DFT results

1. CaF2 [Fm-3m], vacancy of F, net spin 1 μB at charge 0 and 0 μB at charge -1: HISS (remark: such barriers missed their lab check, and real ones can be far lower) classical activation energy for electron capture at charge 0, from the CC diagram 0.01 eV, Marcus barrier for conduction-band electron capture by the 0 charge state 0.01 eV